## Y4As3Te [P63/mmc, hexagonal], Cl on the Te site, 1 in 6
DFT-LDA results
remark: doubtful: it includes the strain energy of another functional's geometry
energy of substitution: -0.13 eV

## ordered Hg0.5Zn0.5S0.25Te0.75 [Cm, monoclinic], Al on the Zn site (next to 4 Te), 1 in 8
r2SCAN meta-GGA results
energy of substitution: 0.57 eV